## Cu2GeCl6 (#148), using the Cu2SnCl6 cell parameters
HSE06+D3 results
remark: without LO-TO splitting
highest phonon wavenumber at q = 0 (without LO–TO splitting): 300 1/cm

## cubic perovskite TiSrO3, +3.38% shear deformation between [110] and [001]
LDA results
strain energy: 5.068 meV/atom
τ: 4.207 GPa

## LuNaO2 (#194)
PET-OMAD-S (machine-learned potential) results
remark: without LO-TO splitting
highest phonon wavenumber at q = 0 (without LO–TO splitting): 488 1/cm

## Ti3Mo3PtAl (R3)
PET-MAD-S 1.6 (machine-learned potential) results
remark: without LO-TO splitting
highest phonon wavenumber at q = 0 (without LO–TO splitting): 329 1/cm

## Pb5Mg (#189)
r²SCAN results
volume per atom: 29.6 Å^3/atom

## Na3Au2Br (P4/mmm)
MACE-MPA-0 (machine-learned potential) results
volume per atom: 23.4 Å^3/atom

## Al3Rh2Mn (#123), ε_biax = +3% in the (110) plane
LDA results
calculated bandgap energy: 0.00 eV

## ZnRh2Nb (#225)
r²SCAN results
crystal density: 10.32 g/cc
avg. NN distance rNN: 2.669 Å
length of lattice vector a: 6.164 Å
avg. NN distance at the Nb site (8 neighbors): 2.669 Å